GGA-PBEsol run on β-Si3N4(10-10) with surface densities of 4.5 nm⁻² for NH2 and 4.5 nm⁻² for NH, band of the N-H stretch of weakly hydrogen-bonded NH bonded to Hf and Si (one mode per cell) at the reacting site after the step N-H* + Hf(NMe2)4 → N-Hf(NMe2)3* + HNMe2, 1.3 nm² supercell (remark: not checked against measurements; the product may have lower forms) finished: infrared band strength per cell for out-of-plane polarisation = 0.6 km/mol